Calculated properties

tetragonal Ti2N (P4_2/mnm, tetragonal), H interstitial (H_i), at 1 bar H2, assuming no compound formation
functional: r²SCAN+rVV10 on rescaled r²SCAN geometries
remark: not checked against measurements; beyond the dilute limit, so only a formal value
log10 of the equilibrium concentration of dissolved H in atoms per host atom at 100 °C: 3.2
log10 of the equilibrium concentration of dissolved H in atoms per host atom at 400 °C: 0.2
log10 of the equilibrium concentration of dissolved H in atoms per host atom at 800 °C: -1.2